| Formula | System | Theory | Remark | Result |
|---|---|---|---|---|
| Zn<sub>2</sub>SnO<sub>4</sub> (P<sub>4122</sub>) with Ti at 1.5×10²¹ cm⁻³ on 6.25% of Zn sites | uncharged dopants in a regular array, each next to 6 oxygen atoms, r2SCAN lattice as before doping, point symmetry 2 at the dopant, SOC ignored | DFT (r2SCAN) | the same calculation in HSE06 missed its lab check | computed change in E<sub>g</sub> on adding as many electrons to the undoped host in jellium -0.021 eV; optical bandgap increase of the undoped host with as many excess electrons in a homogeneous neutralizing background 1.362 eV; optical effective mass m*<sub>opt</sub> of the dopant-free host with as many extra electrons and a uniform neutralizing background 0.469 m_0; Drude plasma frequency of the pristine host with the same electron concentration and a uniform compensating background 2.13 eV |
| MgZnO<sub>2</sub> (Pmc21) with 6.25% of the Zn sites occupied by Al (1.3×10²¹ cm⁻³) | chemically ordered alloy, periodic neutral impurities, r2SCAN lattice of the undoped host, spin-orbit coupling neglected | TASK on r2SCAN geometries | the same calculation in HSE06 missed its lab check | computed change in E<sub>g</sub> on adding as many electrons to the undoped host in jellium -0.095 eV; optical bandgap increase of the undoped host with as many excess electrons in a homogeneous neutralizing background 0.948 eV; optical effective mass m*<sub>opt</sub> of the dopant-free host with as many extra electrons and a uniform neutralizing background 0.512 m_0; Drude plasma frequency of the pristine host with the same electron concentration and a uniform compensating background 1.89 eV |
| cubic ZnS (F-43m) with Cl on 6.25% of the S sites (1.6×10²¹ cm⁻³) | periodic array of neutral dopants, at the undoped r2SCAN lattice, no spin-orbit coupling | TASK on r2SCAN geometries | the same calculation in HSE06 missed its lab check | computed change in E<sub>g</sub> on adding as many electrons to the undoped host in jellium -0.097 eV |